DFT results

When Zr2N2O (space group C2/m) is calculated with DFT (PBE), the energy difference ΔE with respect to the P21/m phase is -29.66 meV per atom.

We ran EAM (force field) on the Mo-Ag compound MoAg (space group R3̄m) (remark: doubtful) and found that its energy difference ΔE with respect to the P21/m phase is -2.97 meV per atom.

We ran DFT (PBE) on Mg3ZnO4 (space group Cmmm) and found that its energy difference ΔE with respect to the P21/m phase is -0.89 meV per atom.

When BaSb2 (space group C2/m) is calculated with DFT (r2SCAN) (remark: doubtful: it includes the strain energy of another functional's geometry), the energy difference ΔE with respect to the P21/m phase is 87.86 meV per atom.